Computed values

compound; space group; method; E_form [eV per atom]
orthorhombic BaCoN; Pnma, no. 62; r²SCAN; -0.6